DFT results

the gas-phase reaction GeMe3(Me-amd) → GeMe3 + Me-amd, Me-amd: N,N'-dimethylacetamidinato by a collision-limit estimate on PBE0-D3(BJ) (remark: not checked against measurements) -> log10 of an upper bound on the high-pressure rate constant in s⁻¹ at 200 °C -14.7, log10 of an upper bound on the high-pressure rate constant in s⁻¹ at 300 °C -8.6, log10 of an upper bound on the high-pressure rate constant in s⁻¹ at 400 °C -4.3
ZnEt2 adsorbed on Ge(100)-(2×1), with one OH and one H on each dimer, and every OH on the same side of the row, undissociated, 0.78 molecules/nm² by r²SCAN+rVV10 (remark: at best metastable, as a reacted form is lower in r2SCAN+rVV10) -> d_min(Zn_ads-O_surf) 2.25 angstrom, largest change in zinc-carbon bond length on adsorption 0.024 angstrom
TiN (Fm-3m, no. 225), close-packed B-type step (triangular microfacet) on the N-terminated (111) surface, single-height step on vicinal (332) with 13.8 Å wide terraces, no reconstruction, PBEsol lowest-energy edge at midpoint chemical potentials, minimum coordination number 3 at N, N-deficient by 0.67 atoms per repeat unit with respect to the bulk and terraces by r²SCAN+rVV10 on rescaled PBEsol geometries (remark: this method missed its lab check; a single point with large forces left, so relaxing it would change the energy; the unreconstructed terrace may be unstable against steps) -> E_step per period (μ halfway between the pure-element limits) -318 meV, step energy per unit length at chemical potentials midway between the pure-element limits -106.2 meV/Å, formation energy per step period at the chemical potential of elemental titanium -1682 meV, formation energy per step period at the chemical potential of elemental nitrogen 1046 meV
isolated neutral Ar–Rb atom pair, collision: head-on, energy: CM frame, electronic state: lowest found by scalar-relativistic Hartree-Fock (remark: not checked against measurements) -> minimum internuclear distance at a collision energy of 1000 eV 0.542 angstrom, minimum internuclear distance at a collision energy of 3000 eV 0.3667 angstrom
MoN (Pnma, no. 62), interstitial H (H_i) diffusion, highest-energy TS for 3D migration, H neighbors: 1 N by DFT (r2SCAN) -> vibrational quantum of H for the lower of two modes orthogonal to the reaction coordinate (rigid host) 145 meV, higher vibrational energy ħω of H perpendicular to the migration path (host atoms fixed) 162 meV
reaction Ru(cyclo[CH2CHCHCHCHCH])(cymene)* → Ru(cymene)* + cyclo[CH2CHCHCHCHCH]* on Ru(10-15), cymene: p-cymene by harmonic transition-state theory on optB88-vdW//rev-vdW-DF2 (remark: the same calculation in rev-vdW-DF2 missed its lab check on barriers) -> log10 of the forward rate constant in s⁻¹ at 200 °C 9.6, log10 of the forward rate constant in s⁻¹ at 300 °C 10.2, log10 of the forward rate constant in s⁻¹ at 400 °C 10.6, lg(k_rev/s⁻¹) at 300 °C, site-normalised, unit coverages 4.7
isolated neutral Rh–Rh atom pair, pair energy minus the sum of the isolated-atom energies, lowest state found by scalar-relativistic PBE0 (remark: not checked against measurements) -> energy relative to the separated atoms at R = 0.8 Å 549.1 eV, energy relative to the separated atoms at R = 0.9 Å 320.6 eV, energy relative to the separated atoms at R = 1 Å 191.7 eV, energy relative to the separated atoms at R = 1.1 Å 116.2 eV, energy relative to the separated atoms at R = 1.2 Å 70.91 eV, energy relative to the separated atoms at R = 1.3 Å 43.27 eV
gas-phase dissociation Ir(thd) → Ir + thd, thd: 2,2,6,6-tetramethyl-3,5-heptanedionato by PBE0-D3(BJ)//ωB97X-D3(BJ) (remark: not checked against measurements; includes a large, rough spin-orbit shift) -> 0 K bond dissociation energy 3.25 eV
non-crystalline In–Ga–Zn oxide with [In]:[Ga]:[Zn] = 1:2:1, 12 O atoms (those within 4 Å of the defect) at an O vacancy holding one H (charge +1; as H on metal; the missing O was bonded to 1 In, 2 Ga and 1 Zn; nearest metals Ga at 1.8 Å, In at 2.0 Å, Ga at 2.5 Å, Zn at 2.6 Å and Ga at 3.7 Å) by DFT (r2SCAN) (remark: not checked against measurements; a learned potential made the glass; without the cell's charged background, about 0.2 eV higher per unit of positive charge) -> average initial-state O 1s BE shift vs. the same atoms in the defect-free cell 0.16 eV
the reaction CH2CCHCH* → CH2CCHC* + H* on Rh(111) by harmonic transition-state theory on rev-vdW-DF2 (remark: this method missed its lab check on barriers) -> log10 of the forward rate constant in s⁻¹ at 200 °C 8.6, log10 of the forward rate constant in s⁻¹ at 300 °C 9.4, log10 of the forward rate constant in s⁻¹ at 400 °C 10.0, lg(k_rev/s⁻¹) at 300 °C, site-normalised, unit coverages 8.4
the gas-phase dissociation IrH(CO)3 → IrH(CO)2 + CO by B2GP-PLYP-D3(BJ)//ωB97X-D3(BJ) (remark: not checked against measurements) -> 0 K bond dissociation energy 2.06 eV
bare Si(100) p(2×2) surface with tilted dimers, C atom (bonded to 2 O, and to Si of the surface) of intact adsorbed CO2, areal coverage of 0.85 per square nanometer by r²SCAN+rVV10 -> length of the shortest carbon–oxygen bond 1.19 angstrom, C-O bond length (max) 1.38 angstrom, r(C_ads–Si_surf) 1.99 angstrom, vertical position with respect to the top non-H surface atom prior to adsorption 1.5 angstrom
Y in place of Hf paired with a vacancy of O at the 180° domain wall on (100) in polar orthorhombic (Pca21) HfO2, with the tetragonal pattern kept and the polar layers in register, charge +1, defect at (0.5, 0, 0.5) and (0.25, -0.25, 0.25) of the non-polar parent's cell, 3-fold O site, one defect per 51 Å² of wall by PBEsol on r²SCAN+rVV10 geometries (remark: not checked against measurements; the wall slides freely from some places; the fixed cell favours places midway through a step; uncorrected for its images' field, which can attract the wall) -> Eb to the domain wall (positive if attractive) 0.481 eV
GaAs (F-43m) with Cd on 3.7% of the Ga sites (8.1×10²⁰ cm⁻³), periodic array of neutral dopants, at the undoped r2SCAN lattice, no spin-orbit coupling by DFT (r2SCAN) (remark: the same calculation in HSE06 missed its lab check) -> doping-induced increase in optical bandgap 0.367 eV, m*_opt (holes) 0.427 m0, unscreened plasma energy ħω_p 1.62 eV
amorphous Ta2O5 surface with an OH density of 4.7 nm⁻², reaction O-H* + Ru(EtCp)2 → O-Ru(EtCp)* + EtCpH (Ru(EtCp)2 = bis(ethylcyclopentadienyl)ruthenium), 1.27 nm² slab cell, gas phase at 10 Pa by transition-state theory on r²SCAN+rVV10 (remark: not checked against measurements; one patch of a glass that a learned potential made; the slab has a lower form) -> −kB d ln k_des/d(1/T) of the gaseous product at 250 °C 0.88 eV, log10 of the product desorption prefactor in s⁻¹ (250 °C) 19.6, common logarithm of k_des in s⁻¹ for the volatile product at 250 °C 11.2
pseudomorphic copper on aluminum (111), 3 ML coverage by r²SCAN+rVV10 -> WF 4.46 eV, min. distance, first deposited layer to substrate aluminum atoms 2.54 angstrom, abs(ms) per atom in the topmost layer, Hirshfeld partitioning 0.00 μ_B, Ed − EF of the surface layer -2.26 eV